formula	system	theory	remark	shortest distance from the molecule's O to the surface's Ti [Å]	shortest distance from the molecule's Cl to the surface's Ti [Å]	elongation of the molecule's most stretched Mo-O bond on adsorption [%]	net Bader charge of the adsorbed molecule [e]
TiN(111) slab with F adatoms filling all the positions that would continue the N sublattice	MoOCl4 adsorbed, 0.93 nm² cell	r2SCAN+rVV10	includes a rearrangement of the surface	1.86	2.25	18	-1.40